Q: What does r2SCAN give for an O atom (of a hydroxyl; neighbours Zn at 1.99 Å (which has 4 O), In at 2.18 Å (6 O), Zn at 2.31 Å (5 O); H at 0.978 Å; 0.98 Å from the defect) at interstitial H (charge +1; as a hydroxyl; nearest metals Zn at 2.3 Å, In at 2.5 Å, Zn at 2.6 Å, Ga at 2.6 Å and Zn at 2.8 Å) in amorphous InGaZnO4 (remark: such values missed their lab check; a learned potential made the glass)?
A: The quadrupole coupling C_Q of ¹⁷O is -6.32 MHz and the field-gradient asymmetry η is 0.76.

Q: What does HSE06 on r2SCAN geometries give for an O atom (bonded to 2 In and 1 Ga; 2.99 Å from the defect) at interstitial H (charge +1; as a hydroxyl; nearest metals Zn at 2.5 Å, Zn at 2.7 Å, Ga at 2.8 Å, In at 2.8 Å and In at 2.9 Å) in amorphous In-Ga-Zn oxide (In:Ga:Zn = 2:2:1) (remark: such values missed their lab check; a learned potential made the glass)?
A: The quadrupole coupling C_Q of ¹⁷O is 4.81 MHz.